First-principles data

## LaNi3Ge2 (P63/mmc), (0001) surface, no spin
DFT (r2SCAN) results
work function: 1.99 eV

## Ga3Al8BiP12 (P1, triclinic)
DFT (r2SCAN) results
electronic dielectric permittivity ε_el (r2SCAN meta-GGA): 9.34

## Mg3Al2Si3O12 garnet
r²SCAN+U, scaled to measurement results
r2SCAN+U-derived photon energy of Mn(II) emission: 2.13 eV

## TaTe2Cl6 (P-1, triclinic)
hybrid DFT (HSE06) results
computed E_g^dir: 1.26 eV